DFT results

## tantalum diselenide (space group R3m, #160), at 6 GPa
r2SCAN+D3(BJ) results
elastic constant C13: 32.50 GPa
elastic constant C33: 128.9 GPa
elastic constant C44: 29.67 GPa
ν_VRH: 0.268

## Gd₃Co₂Zn (space group P4/mmm, #123), on the lattice of Lu3Co2Zn
DFT (PBEsol) results
elastic constant C13: 87.26 GPa
elastic constant C33: 145.9 GPa
elastic constant C44: 36.18 GPa
largest single-site spin moment (m_max): 7.033 μB
ν_VRH: 0.354
longitudinal wave velocity of the polycrystalline aggregate: 3.960 km/s

## Fe₅Si (space group P4/mmm, #123)
HSE06 hybrid DFT results
elastic constant C13: 83.41 GPa
elastic constant C33: 302.7 GPa
elastic constant C44: 39.46 GPa
largest single-site spin moment (m_max): 3.112 μB
ν_VRH: 0.306

## Fe₂WCSn (space group P4/mmm, #123), on the lattice of Fe2CrCSn
DFT (PBEsol) results
elastic constant C13: 191.4 GPa
elastic constant C33: 912.5 GPa
elastic constant C44: 112.8 GPa
largest single-site spin moment (m_max): 1.286 μB
ν_VRH: 0.305
longitudinal wave velocity of the polycrystalline aggregate: 6.360 km/s

## LaInSe₃ (space group R3m, #160)
rev-vdW-DF2 results
elastic constant C13: 19.03 GPa
elastic constant C33: 43.42 GPa
elastic constant C44: 11.61 GPa
ν_VRH: 0.306

## GdCoGe₃ (space group I4mm, #107)
DFT (PBEsol) results
elastic constant C13: 71.80 GPa
elastic constant C33: 185.4 GPa
elastic constant C44: 48.92 GPa
largest single-site spin moment (m_max): 6.920 μB
ν_VRH: 0.285
longitudinal wave velocity of the polycrystalline aggregate: 4.688 km/s

## RhC₆N₆H₃ (space group P3̄1m, #162)
DFT (PBEsol) results
elastic constant C13: 74.87 GPa
elastic constant C33: 127.3 GPa
elastic constant C44: 76.20 GPa
ν_VRH: 0.300
longitudinal wave velocity of the polycrystalline aggregate: 6.486 km/s
aggregate shear-wave velocity VS: 3.469 km/s

## Y₂PdMn₃Sn₄ (space group P4̄m2, #115)
r2SCAN meta-GGA results
elastic constant C13: 55.25 GPa
elastic constant C33: 93.06 GPa
elastic constant C44: 14.43 GPa
largest single-site spin moment (m_max): 4.238 μB
ν_VRH: 0.363
longitudinal wave velocity of the polycrystalline aggregate: 3.572 km/s